When the reaction C6H5S* + H2 → PhSH + H* at a full inhibitor layer of benzenethiol (bound by PhSH → C6H5S* + ½ H2; 2.8 per nm²) on TiN(100) (clean surface) (1.78 nm² periodic slab, gas held at 10 Pa) is calculated with transition-state theory on optB88-vdW//r2SCAN+rVV10 (remark: r2SCAN+rVV10 missed its lab check on layers' densities and losses; other bonds change too), the Arrhenius activation energy for product desorption into the gas phase at 250 °C is 1.50 eV and the log10 k_des (k_des in s⁻¹) for the gaseous product at 250 °C is 3.6. When the reaction [C2H3O2]* + MoCp2H2 → H* + [C2H3O2]MoH(C5H5)2 (MoCp2H2 = bis(cyclopentadienyl)dihydridomolybdenum) at a full inhibitor layer of acetic acid (bound by AcOH + NH2* → C2H3O2* + NH3; 4.3 per nm²), less one molecule per cell, on amorphous Si3N4 with 4.3 NH2 and 4.3 NH per nm² (1.16 nm² cell, gas at 10 Pa) is calculated with transition-state theory on ωB97M-V//r2SCAN+rVV10 (remark: not checked against measurements; a higher saddle may lie on the way; an unconfirmed saddle; its edge-sharing tetrahedra may be unusually reactive; one patch of a glass that a learned potential made; the slab has a lower form; with estimated vibrations), the Arrhenius activation energy of the reaction from the adsorbed state at 250 °C is 3.13 eV, the log10 of the rate constant from the adsorbed state in s⁻¹ at 250 °C is -18.6, the log10(k_−1/s⁻¹) for the reverse step at 250 °C is -4.6 and the base-10 logarithm of the reactive sticking coefficient, 250 °C is -27.0. When the reaction AlCl3 → AlCl2* + Cl* at a full inhibitor layer of aniline (bound by aniline → C6H6N* + ½ H2; 2.6 per nm²) on bare Mo(110) slab (1.54 nm² periodic slab, gas held at 10 Pa) is calculated with transition-state theory on optB88-vdW//r2SCAN+rVV10 (remark: not checked against measurements; the inhibitors move aside, over an unknown barrier; the product can fall back, so it assumes a further step that takes 1 s; with estimated vibrations), the lg(r_net / s⁻¹) per site, competing pathways excluded, T = 150 °C is -15.7, the lg(r_net / s⁻¹) per site, competing pathways excluded, T = 250 °C is -12.7 and the lg(r_net / s⁻¹) per site, competing pathways excluded, T = 350 °C is -10.7. When HfCl4 adsorbed on a full inhibitor layer of aniline (bound by aniline → aniline*; 3.3 per nm²) on fluorine-functionalized amorphous HfO2 at a coverage of 6.7 F/nm² (slab cell with a surface area of 1.19 nm²) is calculated with transition-state theory on ωB97M-V//r2SCAN+rVV10 (remark: not checked against measurements; one patch of a glass that a learned potential made; the slab has a lower form; with estimated vibrations), the Arrhenius activation energy E_a,des for desorption of the intact molecule, T = 250 °C is 0.52 eV, the log10 of the molecular desorption rate constant in s⁻¹ at 150 °C is 10.3, the log10 of the molecular desorption rate constant in s⁻¹ at 250 °C is 11.5 and the log10 of the molecular desorption rate constant in s⁻¹ at 350 °C is 12.3. When MoCl5 adsorbed on a full inhibitor layer of benzenethiol (bound by PhSH → C6H5S* + ½ H2; 2.0 per nm²) on bare W(110) (1.48 nm² cell, gas at 10 Pa) is calculated with transition-state theory on optB88-vdW//r2SCAN+rVV10 (remark: not checked against measurements; the inhibitors move aside, over an unknown barrier; with estimated vibrations), the common logarithm of the fraction of sites occupied by the intact molecule at equilibrium at 400 °C, disregarding reactions is 0.0. We ran transition-state theory on rev-vdW-DF2//r2SCAN+rVV10 on the reaction TiBr4 → TiBr3* + Br* at a full inhibitor layer of aniline (bound by aniline → C6H6N* + ½ H2; 5.4 per nm²), less one molecule per cell, on bare Cu(111) slab (1.48 nm² periodic slab, gas held at 10 Pa) (remark: not checked against measurements; an inhibitor lifts off the surface, over an unknown barrier; from a constrained structure, not a true saddle; includes a rearrangement of the surface; the inhibitors move aside, over an unknown barrier; the product can fall back, so it assumes a further step that takes 1 s; the top may be a constrained point on the way into the layer; with estimated vibrations) and found that its lg(r_net / s⁻¹) per site, competing pathways excluded, T = 250 °C is -12.7, its lg(r_net / s⁻¹) per site, competing pathways excluded, T = 400 °C is -12.6 and its lg(r_net / s⁻¹) per site, competing pathways excluded, T = 550 °C is -12.5. We ran transition-state theory on r2SCAN+rVV10 on the reaction Ru(tmm)(CO)3 → Ru(tmm)(CO)2* + CO* (Ru(tmm)(CO)3 = tricarbonyl(trimethylenemethane)ruthenium) at a full inhibitor layer of 1-octanethiol (bound by OctSH → C8H17S* + ½ H2; 5.7 per nm²), less one molecule per cell, on bare Ru(0001) slab (1.57 nm² periodic slab, gas held at 10 Pa) (remark: not checked against measurements; from a constrained structure, not a true saddle; the inhibitors move aside, over an unknown barrier; the reference layer relaxed to a lower form; the top may be a constrained point on the way into the layer; with estimated vibrations) and found that its lg(r_net / s⁻¹) per site, competing pathways excluded, T = 150 °C is -11.8, its lg(r_net / s⁻¹) per site, competing pathways excluded, T = 250 °C is -9.9 and its lg(r_net / s⁻¹) per site, competing pathways excluded, T = 350 °C is -8.5. When the reaction O-H* + AlH3(NMe3) → O-AlH2(NMe3)* + H2 (AlH3(NMe3) = trihydrido(trimethylamine)aluminium) on non-crystalline SiO2 with 4.1 surface OH groups per square nanometer (1.45 nm² periodic slab, gas held at 10 Pa) is calculated with transition-state theory on rev-vdW-DF2//r2SCAN+rVV10 (remark: not checked against measurements; one patch of a glass that a learned potential made; the slab has a lower form), the log10 k_des (k_des in s⁻¹) for the gaseous product at 250 °C is 12.7. When tetrakis(dimethylamido)hafnium adsorbed on a full inhibitor layer of butanethiol (bound by BuSH → C4H9S* + ½ H2; 6.5 per nm²), less one molecule per cell, on NiAl(110) (clean surface) (slab cell with a surface area of 0.92 nm²) is calculated with transition-state theory on rev-vdW-DF2//r2SCAN+rVV10 (remark: not checked against measurements; the reference layer relaxed to a lower form; with estimated vibrations), the log10 of the molecular desorption rate constant in s⁻¹ at 150 °C is 11.6. We ran rev-vdW-DF2//r2SCAN+rVV10 on the reaction Si-H* + MoCl5 → Si-Cl* + MoHCl4 at a full inhibitor layer of (dimethylamino)trimethylsilane (bound by SiMe3(NMe2) + H* → SiC3H9* + C2H7N; 3.4 per nm²), less one molecule per cell, on dimerized Si(100)-(2×1) slab bearing one OH per dimer along one side of the row and one H per dimer along the other (slab cell with a surface area of 1.18 nm²) (remark: not checked against measurements; an electron may have moved between the precursor and the surface; an unconfirmed saddle) and found that its reaction barrier from the adsorbed state is 1.52 eV. When the reaction [C6H5N]H* + InCp → [C6H5N]In* + CpH (InCp = (cyclopentadienyl)indium) at a full inhibitor layer of aniline (bound by aniline + OH* → C6H6N* + H2O; 4.5 per nm²), less one molecule per cell, on non-crystalline Al2O3 with 7.2 surface OH groups per square nanometer (1.11 nm² periodic slab, gas held at 10 Pa) is calculated with transition-state theory on ωB97M-V//r2SCAN+rVV10 (remark: not checked against measurements; one patch of a glass that a learned potential made; the slab has a lower form; with estimated vibrations), the log10 of the rate constant from the adsorbed state in s⁻¹ at 250 °C is -1.2. We ran transition-state theory on optB88-vdW//r2SCAN+rVV10 on MoCl5 adsorbed on a full inhibitor layer of acetic acid (bound by AcOH + OH* → C2H3O2* + H2O; 4.1 per nm²) on amorphous MoO3 with 4.1 OH per nm² (a model of molybdenum's native oxide) (1.46 nm² cell, gas at 10 Pa) (remark: not checked against measurements; a structure isn't fully relaxed; one patch of a glass that a learned potential made; the reference layer relaxed to a lower form; with estimated vibrations) and found that its common logarithm of the fraction of sites occupied by the intact molecule at equilibrium at 400 °C, disregarding reactions is -5.4.